Si(110) with a monolayer of H (one on each outermost Si atom), etch step (*Si)(*SiH)2Si• + PF5(g) → (*Si)(*SiH)2SiF + PF4(g) (the dangling bond taking F from PF5), 1.25 nm² surface cell by HSE06-D3(BJ)//r²SCAN+rVV10 (remark: its k-points omit Γ, so the gap may be too wide) -> calculated thin-slab energy gap before the reaction step, taking surface states into account 1.57 eV, energy of the highest occupied state of the initial slab, referenced to vacuum -5.28 eV, slab LUMO energy vs. vacuum before the reaction step -3.71 eV, calculated thin-slab band gap including surface states at the transition state 1.50 eV, calculated thin-slab E_gap incl. surface states after reaction and desorption of any volatile product 2.51 eV, highest occupied orbital energy ε_HOMO of the slab relative to E_vac (post-step, any volatile product removed) -5.69 eV
Ge(111), with one H on each top Ge atom, etch step (*Ge)SiH2Cl + HCl(g) → *GeH + SiH2Cl2(g) (HCl breaking the last Si-Ge back bond), 1.25 nm² cell by HSE06-D3(BJ)//r²SCAN+rVV10 (remark: its k-points omit Γ, so the gap may be too wide) -> calculated thin-slab energy gap before the reaction step, taking surface states into account 1.82 eV, energy of the highest occupied state of the initial slab, referenced to vacuum -5.01 eV, slab LUMO energy vs. vacuum before the reaction step -3.19 eV, calculated thin-slab band gap including surface states at the transition state 1.82 eV, calculated thin-slab E_gap incl. surface states after reaction and desorption of any volatile product 1.82 eV, highest occupied orbital energy ε_HOMO of the slab relative to E_vac (post-step, any volatile product removed) -4.87 eV
amorphous SiO₂ with a surface OH density of 4.1 nm⁻², reaction O-H* + O-B(OEt)2* → (O)2B(OEt)* + EtOH (later ligand exchange; following O-H* + B(OEt)3 → O-B(OEt)2* + EtOH; the grafted B is bonded to one O of the surface), 1.45 nm² supercell by HSE06-D3(BJ)//r²SCAN+rVV10 (remark: one patch of a glass that a learned potential made) -> calculated E_LUMO − E_HOMO of the thin slab before the step (surface states counted) 6.99 eV, energy of the slab's highest occupied state with respect to vacuum prior to reaction -8.41 eV, energy of the slab's lowest unoccupied state relative to the vacuum level before reaction -1.41 eV, calculated band gap of the thin slab at the transition state (surface states included) 6.24 eV, calculated energy gap of the reacted thin slab including surface states once any gaseous product has left 7.31 eV, highest occupied orbital energy E_HOMO of the reacted slab (vacuum level at zero, any gaseous product desorbed) -8.78 eV
hydroxylated α-Al₂O₃(0001) slab carrying 15.3 bridging OH groups per square nanometre, reaction O-H* + GeF4 → O-GeF3* + HF (first ligand exchange), 1.37 nm² supercell by HSE06-D3(BJ)//r²SCAN+rVV10 -> calculated E_LUMO − E_HOMO of the thin slab before the step (surface states counted) 5.66 eV, energy of the slab's highest occupied state with respect to vacuum prior to reaction -6.32 eV, energy of the slab's lowest unoccupied state relative to the vacuum level before reaction -0.67 eV, calculated energy gap of the reacted thin slab including surface states once any gaseous product has left 5.65 eV, highest occupied orbital energy E_HOMO of the reacted slab (vacuum level at zero, any gaseous product desorbed) -7.20 eV, slab LUMO energy relative to vacuum after the reaction step (any gaseous product removed) -1.55 eV
H-covered Si₀.₅Ge₀.₅(100) surface (2×1, 1 H on each dimer atom), etch step (*GeH)(*Si)2SiH + Cl2(g) → (*Si)2SiHCl + *GeHCl (Cl2 breaking the Si-Ge dimer bond), initial coordination shell of Si: H at 1.49 Å, two Si at 2.35 and 2.36 Å, Ge at 2.46 Å, rupture of the 2.46 Å bond, supercell area 1.22 nm² by HSE06-D3(BJ)//r²SCAN+rVV10 (remark: its k-points omit Γ, so the gap may be too wide; one random arrangement of the alloy) -> calculated thin-slab energy gap before the reaction step, taking surface states into account 2.07 eV, energy of the highest occupied state of the initial slab, referenced to vacuum -5.24 eV, slab LUMO energy vs. vacuum before the reaction step -3.17 eV, calculated thin-slab band gap including surface states at the transition state 1.33 eV
otherwise clean AlN(10-10), reaction GaCl2* → GaCl* + Cl* (decomposition of an adsorbed fragment; the group's Cl moves to a surface Al atom that is three or more bonds from its site, and its Ga atom bonds to a surface N atom that is two bonds from its site) at two bonded surface atoms (Al-H and N-GaCl2), 1.23 nm² supercell by HSE06-D3(BJ)//r²SCAN+rVV10 (remark: its k-points omit Γ, so the gap may be too wide; the initial surface has a lower form; the surface rearranged as it relaxed) -> calculated E_LUMO − E_HOMO of the thin slab before the step (surface states counted) 3.73 eV, energy of the slab's highest occupied state with respect to vacuum prior to reaction -6.31 eV, energy of the slab's lowest unoccupied state relative to the vacuum level before reaction -2.59 eV
bare amorphous InGaZnO4, reaction SiH(NMe2)3 → SiH(NMe2)2* + NMe2* (dissociative adsorption), 1.16 nm² cell by HSE06-D3(BJ)//r²SCAN+rVV10 (remark: one patch of a glass that a learned potential made) -> calculated E_LUMO − E_HOMO of the thin slab before the step (surface states counted) 2.99 eV, energy of the slab's highest occupied state with respect to vacuum prior to reaction -8.03 eV, energy of the slab's lowest unoccupied state relative to the vacuum level before reaction -5.04 eV, calculated band gap of the thin slab at the transition state (surface states included) 1.84 eV, calculated thin-slab band gap including surface states with the products adsorbed 1.53 eV
bare (001)-oriented monoclinic ZrO₂ surface, etch step *ZrCl2 + HCl(g) → *ZrCl2-Cl + H (on 1 O), where Cl is shared with Zr (HCl splitting its H-Cl bond; once the site has reacted with 2 HCl), 1.07 nm² surface cell by HSE06-D3(BJ)//r²SCAN+rVV10 (remark: the surface is metastable, as it has a lower form) -> calculated thin-slab energy gap before the reaction step, taking surface states into account 4.94 eV, energy of the highest occupied state of the initial slab, referenced to vacuum -8.24 eV, slab LUMO energy vs. vacuum before the reaction step -3.31 eV, calculated band gap of the thin slab with adsorbed products, including surface states 4.82 eV
bare (10-10)-oriented wurtzite ZnO surface, etch step F2(g) → 2 F (each on 2 Zn) (F2 breaking its F-F bond), 1.34 nm² surface cell by HSE06-D3(BJ)//r²SCAN+rVV10 -> calculated thin-slab energy gap before the reaction step, taking surface states into account 2.51 eV, energy of the highest occupied state of the initial slab, referenced to vacuum -6.72 eV, slab LUMO energy vs. vacuum before the reaction step -4.21 eV
clean (-111) face of m-HfO₂, reaction SiH4 → SiH3* + H* (dissociative adsorption), 1.31 nm² supercell by HSE06-D3(BJ)//r²SCAN+rVV10 -> calculated E_LUMO − E_HOMO of the thin slab before the step (surface states counted) 5.62 eV, energy of the slab's highest occupied state with respect to vacuum prior to reaction -7.55 eV, energy of the slab's lowest unoccupied state relative to the vacuum level before reaction -1.94 eV, calculated band gap of the thin slab at the transition state (surface states included) 4.59 eV, calculated thin-slab band gap including surface states with the products adsorbed 4.41 eV
clean AlAs(001)-c(4×4)β surface, reaction AsH3(g) → AsH2* + H* (dissociative adsorption) at the two atoms of one dimer (bare As and bare As), site on the central dimer of its block, 1.28 nm² cell by r²SCAN+rVV10 (remark: its k-points omit Γ, so the gap may be too wide; other bonds change too) -> calculated thin-slab band gap including surface states with the products adsorbed 0.70 eV
bare GaP(110), etch step *PH2 + *PH → *P + PH3(g) (PH3 forming from PH2 and a neighbouring PH; once the site has reacted with 3 HBr), 1.25 nm² cell by HSE06-D3(BJ)//r²SCAN+rVV10 (remark: its k-points omit Γ, so the gap may be too wide; the initial surface may have a lower form) -> calculated thin-slab energy gap before the reaction step, taking surface states into account 2.16 eV, energy of the highest occupied state of the initial slab, referenced to vacuum -6.50 eV, slab LUMO energy vs. vacuum before the reaction step -4.35 eV
adsorbate-free InAs(110), etch step *In + *AsH2 + HBr(g) → *In-Br + AsH3(g) (HBr turning AsH2 into AsH3; once the site has reacted with 2 HBr), 1.57 nm² surface cell by HSE06-D3(BJ)//r²SCAN+rVV10 (remark: its k-points omit Γ, so the gap may be too wide; the saddle covers only a later part of the step) -> calculated thin-slab band gap including surface states at the transition state 1.95 eV
fluorinated bixbyite In₂O₃(111), with 10.1 F per nm², etch step *InF4 + HF(g) → *InF4-F + H (on 1 F) (HF splitting its H-F bond), 1.78 nm² surface cell by HSE06-D3(BJ)//r²SCAN+rVV10 (remark: one edge is a state of the slab's back; the surface has many forms, and lower ones may exist) -> calculated thin-slab energy gap before the reaction step, taking surface states into account 2.50 eV, energy of the highest occupied state of the initial slab, referenced to vacuum -8.46 eV, slab LUMO energy vs. vacuum before the reaction step -5.96 eV
hydrogen-terminated 4H-SiC(11-20) surface, neutral S atom on C's site, 1.07 nm² supercell by r²SCAN+rVV10 (remark: its k-points omit Γ, so the gap may be too wide; the dopant has lost some of that site's bonds) -> calculated band gap of the slab model, surface states included, with S in the surface atomic layer 2.31 eV, calculated gap of the thin slab with its surface states (with S in the top atomic layer, without that site's H) 1.06 eV
adsorbate-free AlAs(110), reaction Sn (adatom) + Al (top layer) → Sn (top layer) + Al (adatom) (incorporation of an adatom), 1.36 nm² supercell by HSE06-D3(BJ)//r²SCAN+rVV10 (remark: its k-points omit Γ, so the gap may be too wide) -> calculated gap of the thin slab with its surface states (with Sn as an adatom) 1.62 eV, highest occupied level of the slab (with Sn as an adatom, relative to vacuum) -5.29 eV, lowest unoccupied level of the slab (with Sn as an adatom, relative to vacuum) -3.67 eV, calculated gap of the thin slab with its surface states (with Sn in the top layer, and the Al atom that it displaced as an adatom nearby) 2.03 eV, highest occupied level of the slab (with Sn in the top layer, and the Al atom that it displaced as an adatom nearby, relative to vacuum) -5.53 eV, lowest unoccupied level of the slab (with Sn in the top layer, and the Al atom that it displaced as an adatom nearby, relative to vacuum) -3.51 eV
H-covered 4H-SiC(11-20), reaction CH4(g) + H* → CH3* + H2(g) (exchange with a surface group; the two bonds swap partners) at a surface Si atom, 1.07 nm² cell by r²SCAN+rVV10 (remark: its k-points omit Γ, so the gap may be too wide) -> calculated E_LUMO − E_HOMO of the thin slab before the step (surface states counted) 3.95 eV, calculated band gap of the thin slab at the transition state (surface states included) 3.65 eV, calculated energy gap of the reacted thin slab including surface states once any gaseous product has left 3.95 eV
diamond(100)-(2×1) with each dimer atom capped by one H, etch step (*C)2(*CH)CH + HCl(g) → (*C)2CHCl + *CH2 (HCl breaking the C-C dimer bond), 1.01 nm² surface cell by HSE06-D3(BJ)//r²SCAN+rVV10 (remark: its k-points omit Γ, so the gap may be too wide; the saddle covers only a later part of the step) -> calculated thin-slab band gap including surface states at the transition state 2.86 eV
β-Si₃N₄(0001) with a mixed termination of 6.0 OH nm⁻² and 6.0 NH nm⁻², etch step (*N)2(*NH)Si(OH) + HF(g) + NH3(g) → (*N)2(*NH)SiF + H2O(g) + NH3(g) (HF replacing OH, with NH3 as the proton's relay), 1.50 nm² surface cell by HSE06-D3(BJ)//r²SCAN+rVV10 (remark: one edge is a state of the slab's back; the surface is metastable, as it has a lower form) -> calculated thin-slab energy gap before the reaction step, taking surface states into account 5.01 eV, energy of the highest occupied state of the initial slab, referenced to vacuum -7.26 eV, slab LUMO energy vs. vacuum before the reaction step -2.25 eV, calculated thin-slab E_gap incl. surface states after reaction and desorption of any volatile product 4.99 eV, highest occupied orbital energy ε_HOMO of the slab relative to E_vac (post-step, any volatile product removed) -7.23 eV, lowest unoccupied energy level of the slab relative to vacuum after the reaction step and removal of any gaseous product -2.24 eV